bare TiN(100) versus amorphous Al2O3 with 7.2 OH per nm², initial uptake of bis(cyclopentadienyl)dihydridomolybdenum after the inhibitor aniline (100 Pa; a full layer wherever it stays), precursor at 10 Pa by transition-state theory on rev-vdW-DF2//r2SCAN+rVV10 (no better than guessing on published processes) (remark: this method missed its lab check on sticking probabilities; first steps on ideal surfaces, not a film's selectivity; one patch of a glass that a learned potential made; the slab has a lower form; this approach missed its lab check on selectivity; uptake on TiN(100) is rough) => log10 of the uptake rate on TiN(100) over that on Al2O3 (150 °C) -43.0, log10 of the uptake rate on TiN(100) over that on Al2O3 (250 °C) -34.7, log10 of the uptake rate on TiN(100) over that on Al2O3 (350 °C) -29.2